rhombohedral K8HI4Cl3 (space group R-3m) was studied in r²SCAN+rVV10, where its nearest-neighbour K–H distance equals 3.09 Å, its nearest-neighbour K–Cl distance equals 3.16 Å and its nearest-neighbour K–I distance equals 3.43 Å.
orthorhombic Sn2GeSe3 (space group Immm) was studied in r²SCAN+rVV10, where its nearest-neighbour Ge–Se distance equals 2.83 Å and its nearest-neighbour Sn–Se distance equals 2.94 Å.
Within r²SCAN+rVV10, monoclinic PaLi2Rb2Te4 (space group C2/m) is found to have a nearest-neighbour Li–Te distance of 2.75 Å, a nearest-neighbour Pa–Te distance of 3.09 Å and a nearest-neighbour Rb–Te distance of 3.69 Å.
orthorhombic PtHfGe (space group Pnma) was studied in DFT (r2SCAN), where its nearest-neighbour Pt–Ge distance equals 2.51 Å and its nearest-neighbour Hf–Ge distance equals 2.75 Å.
Y2Ni9Al (space group Cmmm) was studied in DFT (r2SCAN), where its smallest nickel–nickel separation d_min equals 2.42 Å, its nearest-neighbour Ni–Al distance equals 2.43 Å and its nearest-neighbour Y–Ni distance equals 2.78 Å.
monoclinic Ga6In5 (space group C2/m) was studied in DFT (r2SCAN), where its smallest gallium–gallium separation d_min equals 2.70 Å and its nearest-neighbour In–Ga distance equals 2.90 Å.
(BCl3)(BI2Cl) (space group Pm) was studied in r²SCAN+rVV10, where its nearest-neighbour B–Cl distance equals 1.74 Å and its nearest-neighbour B–I distance equals 2.12 Å.
antiperovskite AlY3C was studied in DFT (r2SCAN), where its nearest-neighbour Y–C distance equals 2.44 Å and its nearest-neighbour Y–Al distance equals 3.46 Å.
orange HgI2 (space group P4_2/nmc) was studied in r²SCAN+rVV10, where its nearest-neighbour Hg–I distance equals 2.82 Å.
Within DFT (r2SCAN), orthorhombic VCdBiO5 (space group Pna2_1) is found to have a nearest-neighbour V–O distance of 1.68 Å, a nearest-neighbour Bi–O distance of 2.15 Å and a nearest-neighbour Cd–O distance of 2.16 Å.
Within DFT (r2SCAN), hexagonal SnNb4B2S (space group P-6m2) is found to have a nearest-neighbour Nb–B distance of 2.25 Å, a nearest-neighbour Nb–S distance of 2.58 Å and a nearest-neighbour Nb–Sn distance of 2.98 Å.
tetragonal In3Pd4Hf (space group I4/mmm) was studied in DFT (r2SCAN), where its nearest-neighbour Hf–Pd distance equals 2.81 Å and its nearest-neighbour Pd–In distance equals 2.81 Å.